Calculated properties

According to r2SCAN, near-interfacial V_O defect with one F atom added, a-ZrO2 on a-Al2O3 (d_int = 5.2 Å (in a-Al2O3, from interface #1)) (remark: one site in one model; one charge is only metastable; the glass itself may hold the carrier; a nearby site is lower; a lower state of another sort isn't counted; the same calculation in HSE06 missed its lab check) has a thermodynamic transition level ε(+2/+1) relative to the valence band maximum of amorphous ZrO2 of -0.17 eV.
At the r2SCAN level, an O vacancy near the interface of amorphous ZrO2 on amorphous SiO2 (0.6 Å into the amorphous ZrO2 from interface 2, at a site bonded to 1 Si + 2 Zr) (remark: one site in one model; one charge is only metastable; the defect moves or rebonds away from this site; a nearby site is lower; a lower state of another sort isn't counted; a lower structure may be missing; the same calculation in HSE06 missed its lab check) shows a thermodynamic transition level ε(+2/+1) relative to the valence band maximum of amorphous ZrO2 of 5.47 eV.